Within HSE06 ΔSCF on r2SCAN+rVV10 geometries, a surface O atom (bonded to Si, and to Hf of the adsorbate; 0.3 Å below the adsorbate-free surface's top heavy atom) beside the adsorbed product of the step O-HfBr3* + H2O → O-HfBr2(OH)* + HBr (earlier: HfBr4 binds at O-H and loses Br as HBr) on low-cristobalite SiO2 (101) facet terminated by single silanols at 4.9/nm² (θ = 0.61 nm⁻²) (remark: its lab check passed, but had no case like this; the product may have lower forms) is found to have a core-level O 1s binding energy (from the vacuum level of the adsorbate-free surface, calibrated to one measured line) of 536.99 eV and a core-level O 1s binding-energy shift (relative to the substrate's own line) of -0.96 eV.

A Ga atom (bonded to 4 O; 3.22 Å from the defect) at an O vacancy holding one H (charge +1; as H on metal; the missing O was bonded to 1 In, 1 Ga and 2 Zn; nearest metals Ga at 1.9 Å, Zn at 2.0 Å, In at 2.1 Å, Zn at 2.6 Å and Ga at 3.5 Å) in amorphous InGaZnO4 (cooled at 270 K/ps) was studied in r2SCAN meta-GGA (remark: not checked against measurements; a learned potential made the glass; without the cell's charged background, about 0.2 eV higher per unit of positive charge; with the core hole its sign may differ), where its initial-state Ga 1s binding-energy shift (relative to its element's mean in the defect-free film) equals -0.27 eV and its initial-state Ga 1s binding-energy shift (relative to the same atom without the defect) equals -0.04 eV.

the reaction CH3* + O* → CH2* + OH* on the Ru(10-15) surface was studied in RPBE//rev-vdW-DF2 (remark: not checked against measurements), where its reaction energy (each species adsorbed separately) equals 0.40 eV.

Within DFT (PBEsol), a free-standing 0.71 nm thick (100) film of CoAl (Pm-3m) (5 atomic layers, both faces Al-terminated, 300 K, current along [010], by projection on atomic spheres) is found to have a share of the ballistic conductance (layer 1 from the top, Al) of 4.7 %, a share of the ballistic conductance (layer 2 from the top, Co) of 44.4 % and a share of the ballistic conductance (layer 3 from the top, Al) of 1.9 %.

An ordered monolayer of the carboxylic acid C7H6O2 (R-COOH → RCOO* + H*, R = phenyl, H* on a surface anion) on pristine m-HfO2(001) (packing density 2.53 molecules/nm², 2 per supercell) was studied in rev-vdW-DF2 (remark: this kind of calculation missed its lab check; such tilts were far too large; includes a rearrangement of the surface), where its mean tilt of the tails from the surface normal equals 28.5 degrees.

Reacted SiH3(NiPr2) (split into C6H16NSi (on O) and H (on Mo)) on Mo(110) with half a monolayer of O adsorbed at three-fold hollows in a (2×1) pattern (θ = 0.89 nm⁻²) was studied in r2SCAN on r2SCAN+rVV10 geometries (remark: other products may be lower), where its work function with the adsorbate equals 4.17 eV.